DFT results

formula & symmetry & theory & remark & result \\
\hline
monoclinic Ba₇Ru₂O₁₂ & P2₁ & r2SCAN & - & site magnetic moment (max.) 1.54 Bohr magnetons; magnetisation μ_0M 0.00 T; energy advantage of parallel spin alignment over the best alternative arrangement -8 meV per magnetic atom \\
MgNiO2 & Fd-3m & r2SCAN+U & - & site magnetic moment (max.) 1.70 Bohr magnetons; magnetisation μ_0M 0.63 T; energy advantage of parallel spin alignment over the best alternative arrangement 1 meV per magnetic atom \\
monoclinic BaCaN₄ & C2/m & r2SCAN & - & site magnetic moment (max.) 0.27 Bohr magnetons; magnetisation μ_0M 0.00 T; abs(P(E_F)) 0.00 %; energy advantage of parallel spin alignment over the best alternative arrangement -50 meV per magnetic atom \\
monoclinic Ni₂V₈O₁₅ & C2/c & r2SCAN & - & site magnetic moment (max.) 1.51 Bohr magnetons; magnetisation μ_0M 0.48 T; abs(P(E_F)) 100 %; energy advantage of parallel spin alignment over the best alternative arrangement -43 meV per magnetic atom \\
monoclinic MnVO₄ & C2/m & r2SCAN+U & - & site magnetic moment (max.) 3.29 Bohr magnetons; magnetisation μ_0M 0.00 T; energy advantage of parallel spin alignment over the best alternative arrangement -2.8 meV per magnetic atom \\
monoclinic titanium(III) oxyfluoride (TiOF) & P2₁/c & r2SCAN+rVV10 & the magnetic order is undecided & site magnetic moment (max.) 0.68 Bohr magnetons; magnetisation μ_0M 0.34 T; abs(P(E_F)) 100 %; energy advantage of parallel spin alignment over the best alternative arrangement 2 meV per magnetic atom \\
V3Cr3Ge2 & Ia-3d & r2SCAN & - & site magnetic moment (max.) 1.07 Bohr magnetons; magnetisation μ_0M 0.08 T; abs(P(E_F)) 3 % \\
monoclinic Li₃Cr(PO₄)₂ & C2/m & r2SCAN+U & - & site magnetic moment (max.) 2.45 Bohr magnetons; magnetisation μ_0M 0.00 T; energy advantage of parallel spin alignment over the best alternative arrangement -2 meV per magnetic atom \\
orthorhombic Rh₂Zn & Immm & r2SCAN & - & site magnetic moment (max.) 0.43 Bohr magnetons; magnetisation μ_0M 0.23 T; abs(P(E_F)) 27 %; energy advantage of parallel spin alignment over the best alternative arrangement 12 meV per magnetic atom \\
orthorhombic Cs₃YBiSb & Pmmm & r2SCAN & the magnetic order is undecided & site magnetic moment (max.) 0.13 Bohr magnetons; magnetisation μ_0M 0.01 T; abs(P(E_F)) 54 % \\
orthorhombic RaTl & Cmcm & r2SCAN & - & site magnetic moment (max.) 0.18 Bohr magnetons; magnetisation μ_0M 0.00 T; abs(P(E_F)) 0.00 %; energy advantage of parallel spin alignment over the best alternative arrangement -31 meV per magnetic atom \\
Fe3Pd2 & P4/mmm & r2SCAN & - & site magnetic moment (max.) 3.30 Bohr magnetons; magnetisation μ_0M 1.71 T; abs(P(E_F)) 63 %; energy advantage of parallel spin alignment over the best alternative arrangement 25 meV per magnetic atom \\
trigonal Tb₅YN₄ & P3̄m1 & r2SCAN & 4f moments left out; the magnetic order is undecided & site magnetic moment (max.) 0.44 Bohr magnetons; magnetisation μ_0M 0.00 T; abs(P(E_F)) 0.00 %; energy advantage of parallel spin alignment over the best alternative arrangement -0.3 meV per magnetic atom \\
tetragonal LaThBiTe & P4/nmm & r2SCAN & - & site magnetic moment (max.) 0.36 Bohr magnetons; magnetisation μ_0M 0.13 T; abs(P(E_F)) 3 %; energy advantage of parallel spin alignment over the best alternative arrangement 10 meV per magnetic atom \\
tetragonal TiV₂O₆ & P4₂/mnm & r2SCAN & the magnetic order is undecided & site magnetic moment (max.) 0.82 Bohr magnetons; magnetisation μ_0M 0.26 T; energy advantage of parallel spin alignment over the best alternative arrangement 2 meV per magnetic atom \\
cubic Ir₂CoGa & Fm3̄m & r2SCAN & - & site magnetic moment (max.) 2.08 Bohr magnetons; magnetisation μ_0M 0.58 T; abs(P(E_F)) 64 %; energy advantage of parallel spin alignment over the best alternative arrangement 57 meV per magnetic atom \\
Bi2MnTiO6 & R3 & r2SCAN+U & - & site magnetic moment (max.) 4.13 Bohr magnetons; magnetisation μ_0M 0.00 T; energy advantage of parallel spin alignment over the best alternative arrangement -1 meV per magnetic atom \\
MnGe2O6 & Pnnm & HSE06 & - & site magnetic moment (max.) 2.57 Bohr magnetons; magnetisation μ_0M 0.00 T; energy advantage of parallel spin alignment over the best alternative arrangement -3 meV per magnetic atom \\
trigonal MnV₅Cl₁₂ & P3̄m1 & r2SCAN+U+rVV10 & - & site magnetic moment (max.) 4.47 Bohr magnetons; magnetisation μ_0M 0.00 T; energy advantage of parallel spin alignment over the best alternative arrangement -24 meV per magnetic atom \\
MoBO4 & I41/amd & r2SCAN+U & - & site magnetic moment (max.) 0.58 Bohr magnetons; magnetisation μ_0M 0.00 T; energy advantage of parallel spin alignment over the best alternative arrangement -44 meV per magnetic atom \\
trigonal Fe₂Co₃Al & P3̄m1 & r2SCAN & - & site magnetic moment (max.) 3.00 Bohr magnetons; magnetisation μ_0M 1.71 T; abs(P(E_F)) 100 %; energy advantage of parallel spin alignment over the best alternative arrangement 142 meV per magnetic atom \\
orthorhombic Y₂VO₅ & Pnma & r2SCAN & - & site magnetic moment (max.) 0.71 Bohr magnetons; magnetisation μ_0M 0.00 T; energy advantage of parallel spin alignment over the best alternative arrangement -4 meV per magnetic atom \\
cubic Dy₈CP₆ & Fm3̄m & r2SCAN & 4f moments left out & site magnetic moment (max.) 0.02 Bohr magnetons; abs(P(E_F)) 1 % \\
NaSc2ZrO2N2 & P63/mmc & r2SCAN+rVV10 & - & site magnetic moment (max.) 0.26 Bohr magnetons; magnetisation μ_0M 0.00 T; energy advantage of parallel spin alignment over the best alternative arrangement -44 meV per magnetic atom \\